Computed values

Formula, Method, Remark, Result, experiment
cubic Co2MnSi(110)/cubic zinc selenide (110) stack, r2SCAN+rVV10, -, shortest distance across 2.37 Å; interface dipole 0.793 eV, -
gallium nitride/aluminum nitride interface on a (10−10) Al0.5Ga0.5N substrate, HSE06 + SOC, this method failed a lab check: barrier for holes, hole barrier from the first layer into the second 0.911 eV, "the interface of AlN with GaN: valence band offset = 0.6 eV (GaN's edge is the higher, heterojunction listed as GaN/AlN, on SiC or Al2O3, XPS)"
cubic gold(100)/monoclinic zirconia(110) stack, r2SCAN+rVV10, -, shortest distance across 2.37 Å; interface dipole 0.943 eV, -
AlxGa1−xN (x = 0.8125)/AlxGa1−xN (x = 0.25) interface on a (0001) AlN substrate, HSE06 + SOC, -, electron barrier from the first layer into the second -0.767 eV; theoretical first layer's gap 5.18 eV; theoretical second layer's gap 3.86 eV, -